According to SevenNet-l3i5 (machine-learned potential), Pb4ZnSeTe4 (space group I4/mmm, tetragonal) has a bulk modulus of 25 GPa.